Computed values

We ran r²SCAN+SOC on TiTa3C3 in R3m (remark: doubtful: it includes the strain energy of another functional's geometry) and found that its heat of formation is -0.77 eV atom⁻¹.

When ordered AgGa0.5Al0.5O2 in P-3m1 is calculated with DFT-PBE, the heat of formation is -1.60 eV atom⁻¹.

When PdNiGe in Pmn21 is calculated with DFT-r2SCAN (remark: doubtful: it includes the strain energy of another functional's geometry), the heat of formation is -0.31 eV atom⁻¹.

We ran DFT-r2SCAN on Ta2WN3 in R32 (remark: doubtful: it includes the strain energy of another functional's geometry) and found that its heat of formation is -0.98 eV atom⁻¹.

We ran DFT (LDA) on BiSbS2I2 in Pmc21 (remark: doubtful: it includes the strain energy of another functional's geometry) and found that its heat of formation is -0.60 eV atom⁻¹.

When ordered PbSe0.2Te0.8 in R-3m is calculated with DFT-PBE (remark: doubtful: it includes the strain energy of another functional's geometry), the heat of formation is -0.45 eV atom⁻¹.

When NiCu5 in Cmmm is calculated with MACE-MPA-0 (machine-learned potential), the heat of formation is 0.01 eV atom⁻¹.

When Tl3AsSe3 in R3m is calculated with WC, the heat of formation is -0.25 eV atom⁻¹.